Calculated properties

- Hf2GeAs3 (space group P-4m2): r²SCAN incompressibility 121 GPa
- Sr7Cu16ZnO24 (space group Pmm2, orthorhombic): r2SCAN+U maximum atomic magnetic moment μ_max 0.60 μB, magnetization 0.00 T, energetic preference for ferromagnetism over the lowest-lying alternative ordering -140.7 meV per magnetic atom
- SbB3S6 (space group R3, rhombohedral): r2SCAN+rVV10 net spin moment 0.0 μB per atom
- Sc3Hf4N8 (0001) surface (space group R-3m, rhombohedral): r²SCAN (remark: on (0001), O next to Hf, H to Hf and N) r2SCAN activation energy for H2O dissociation from the gas phase 0.04 eV, r2SCAN E_act for H2O_ads dissociation 0.46 eV, r2SCAN TS energy for H2O dissociation relative to the gas-phase molecule and clean surface 0.04 eV